First-principles data

A substitutional Si impurity at the As site in As2CaCu2Sr in P-3m1, #164 (1 in 8) was studied in DFT (PBEsol), where its ΔE_sub equals 1.1 eV.
A substitutional Sn impurity at the Li site (site 1 of 3) in Li7O6Ta in R3, #146 (1 in 14) was studied in DFT (PBEsol), where its total magnetic moment per cell equals 1 Bohr magnetons and its max. atomic spin moment m_s equals 0.174 Bohr magnetons.
A substitutional Hf impurity at the Ti site in CuNi4Ti in F-43m, #216 (1 in 4) was studied in HSE06 hybrid DFT, where its density of states within about 0.4 eV of the Fermi energy equals 0.424 states/eV per atom.
Within vdW-DF3-opt1, a (010) slab of BPt2 in Pnnm, #58 (11.2 Å film) (remark: doubtful: it includes the strain energy of another functional's geometry) is found to have a surface energy γ of 2.3 J/m2.